Calculated properties

Crystal; Space group; System; Functional; Remark; Result
neutral loss of NCO on electron ionization of gaseous SnCl₃(NCO) (products: SnCl₃⁺ + NCO + 2 e⁻); -; -; CCSD(T)//ωB97X-D3(BJ); not checked against measurements; thermodynamic threshold (T = 0 K) 12.25 eV
wurtzite AlN; -; Zr-for-Al substitution next to the Al vacancy (Zr_Al–V_Al), charge +1, spin 3/2, about Cs symmetry, nucleus: Al with 4 N at 1.87 to 1.88 Å, 1.87 Å from the atom with the most spin, mean of 2 alike; HSE06 hybrid DFT; "the ground state is unsure; the sign means little, as η is near 1"; "aluminum-27 nuclear quadrupole coupling eQV_zz/h -2.43 MHz; EFG asymmetry parameter η 0.91"
quartz (SiO₂); #154; Ge-for-Si substitution next to a Sn-for-Si substitution (Ge_Si–Sn_Si), net spin 0 μB at charge 0 and 1 μB at charge -1; DD-r2SCAN; "the same atoms are lower as another defect; one vibration describes it poorly; other motions may carry the capture; such barriers missed their lab check, and real ones can be far lower"; Marcus electron-capture barrier, q = 0 0.04 eV
α-Al2O3; R-3c; interstitial Fe, net spin 3 μB at charge +1 and 2 μB at charge 0; r2SCAN meta-GGA; -; "generalised configuration coordinate offset ΔQ between the +1 and 0 charge states 1.11 amu^½ Å; maximum displacement of any atom between the q = +1 and q = 0 geometries 0.08 angstrom"